Simulation summary

SnSi2 (space group Imma) was studied in GFN1-xTB (tight binding), where its V/N equals 24.7 Å³ per atom.